First-principles data

Compound	Space group	Case	Theory	Remark	Result
LiGaC	F-43m	-	PBEsol	without LO-TO splitting	ω$_{max}$(Γ) 539 cm-1
TaFe2Ni	P4/mmm	at 2.5 GPa	mBEEF	-	volume per atom 12.0 Å³ per atom